| Crystal | Case | Functional | Remark | d_1,2 (cation layers numbered from the surface, mean of both surfaces) [angstrom] | d_2,3 (cation layers numbered from the surface, mean of both surfaces) [angstrom] | d_3,4 (cation layers numbered from the surface, mean of both surfaces) [angstrom] | d_4,5 (cation layers numbered from the surface, mean of both surfaces) [angstrom] |
|---|---|---|---|---|---|---|---|
| free-standing (100) slab of tetragonal (P42/nmc) Hf₀.₅Zr₀.₅O₂ with 8 cation layers | indexed on a 3.6 × 3.6 × 5.2 Å cell, Hf and Zr in alternate planes, with 1 H2O taken up on each face per 37 Å² cell | r2SCAN+rVV10 | not checked against measurements; it may have no barrier to the lower form; only metastable | 1.437 | 2.056 | 1.629 | 1.943 |